Compound	System	Functional	Remark	Result
(101) surface of α-cristobalite SiO₂ with a single-silanol density of 4.9 nm⁻²	ordered monolayer of the silanetriol C11H26O3Si (O-H* + R-Si(OH)3 → O-Si(OH)2R* + H2O, R = undecyl)	rev-vdW-DF2	this kind of calculation missed its lab check; the silanes aren't cross-linked	molecular surface concentration (2.45 or 4.9, whichever has the lower energy per molecule) 2.45 molecules/nm²
aqueous oxidation of the Si-Si bond of Si(AsH2)(SiH3)(OH)-SiH3 (a cluster model of silicon with arsenic) by H2O2	microsolvated by 3 additional H2O, c(etchant) = 1 mol/L, oxidation in multiple steps	ωB97M-V/SMD//B3LYP-D4	this method missed its lab check	in vacuo electronic energy contribution to the free energy of activation at 25 °C 16.2 kJ/mol; continuum solvation correction ΔΔG_solv to the free-energy barrier at 25 °C 33.9 kJ/mol; zero-point component ΔE_ZPE of the Gibbs activation energy at 25 °C 2.7 kJ/mol; thermal enthalpy contribution to ΔG‡ at 25 °C -2.3 kJ/mol; ΔG‡ − ΔH‡ at 25 °C (entropic term, −TΔS‡) 58.5 kJ/mol
clean amorphous InGaZnO₄	surface Ga atom (bonded to 4 O, and to N of the adsorbate; 2.0 Å below the adsorbate-free surface's top heavy atom) beside intact adsorbed Zr(NMe2)4, coverage = 0.86/nm2	HSE06 ΔSCF on r²SCAN+rVV10 geometries	its lab check passed, but had no case like this; one small patch, and a learned potential made the glass; partly dissociated, with a bond stretched by over 18%	ΔEB(Ga 2p3/2) relative to the substrate line 0.04 eV
originally bare (10-10) face of wurtzite-type ZnO after uptake of 3.0 HCl molecules per square nanometer	lateral cell area of 1.34 nm²	RPBE//r²SCAN+rVV10	-	shift of the vacuum level from the unmodified surface, relative to the potential deep in the slab 0.77 eV
cyclo[CH₂CH₂CH₂CHCHCH] adsorbate on C54-structured TiSi₂(111) with Si termination	-	rev-vdW-DF2	-	q_Bader(ads) -0.60 e; ΔΦ_ads at an area of 1.36 nm² per adsorbate -0.45 eV; ω_max of the adsorbate (harmonic) 3045 cm-1
(0001) face of beta-Si₃N₄ carrying 6.0 NH₂ sites and 6.0 NH sites per nm²	band of the umbrella of CH3 bonded to Si (one mode per cell) at the reacting site after the step N-H* + SiMe2(NMe2)2 → N-SiMe(NMe2)2* + CH4, lateral cell size 1.5 nm²	rev-vdW-DF2	not checked against measurements; the product may have lower forms	IIR per cell (E ⊥ surface) 5.2 km/mol
Si-H cleavage by OH⁻(aq) in Si(OH)₂F-H	1 M etchant, 3 more waters treated explicitly, associative channel	LC-ωPBE-D3(BJ)/SMD//B3LYP-D4	this method missed its lab check	G(reactant complex) − G(separated reactants) at 25 °C -15.7 kJ/mol; activation free energy from the separated reactants to the first transition state (Si–O bond formation) at 25 °C 31.3 kJ/mol; relative Gibbs energy of intermediate 1 (adduct, 25 °C, separated reactants = 0) -14.2 kJ/mol; ΔG of TS2 vs. separated reactants (Si–H cleavage, 25 °C) 31.5 kJ/mol; relative free energy of the bond-cleaved second intermediate bearing a new group on its center (25 °C, sum of isolated reactants set to zero) 9.1 kJ/mol; relative Gibbs energy of the post-reaction complex (25 °C, separated reactants as zero) -100.2 kJ/mol
Si(100)-(2×1) passivated with one H per dimer atom (two per dimer)	etch step (*Si)2(*SiH)SiH + F2(g) → (*Si)2SiHF + *SiHF (F2 breaking the Si-Si dimer bond; doped with As; As in place of a subsurface Si, two bonds from the site), lateral cell area of 1.18 nm²	r²SCAN+rVV10	not checked against measurements	reaction energy with the separated reactants as the zero of energy -7.74 eV